1. RbBaAs in P-62m: r2SCAN+rVV10 net magnetic moment 0.00 μB/atom
2. Hg2O in C2/c: DFT (r2SCAN) net magnetic moment 0.00 μB/atom
3. BaAc3Au4 in Pm: r2SCAN+rVV10 net magnetic moment 0.00 μB/atom
4. As2Se3 in C2: r2SCAN+rVV10 net magnetic moment 0.00 μB/atom
5. ScReB2 in Pnma: DFT (r2SCAN) net magnetic moment 0.00 μB/atom
6. Hg(OH)F in R3m: r2SCAN+rVV10 net magnetic moment 0.00 μB/atom
7. CaLuPd in P-62m: DFT (PBE) net magnetic moment 0.00 μB/atom
8. CaZrO2 in R-3m: DFT (r2SCAN) net magnetic moment 0.00 μB/atom
9. SrTa2O2Cl8 in P4/nnc: r2SCAN+rVV10 net magnetic moment 0.00 μB/atom
10. NaCa2AgAs2 in Pmc21: hybrid DFT (HSE06) net magnetic moment 0.00 μB/atom
11. LaBiPo in P4/nmm: r2SCAN+rVV10 net magnetic moment 0.00 μB/atom
12. ordered In0.5Al0.5Te in Pmn21: r2SCAN+rVV10 net magnetic moment 0.00 μB/atom
13. LiBeSb in R3m: r2SCAN+rVV10 net magnetic moment 0.00 μB/atom
14. Li2ScBi in Fm-3m: DFT (PBEsol) net magnetic moment 0.00 μB/atom
15. ZrTa in P4/nmm: DFT (PBEsol) net magnetic moment 0.00 μB/atom
16. Zr4Sb3 in I-43d: DFT (r2SCAN) net magnetic moment 0.00 μB/atom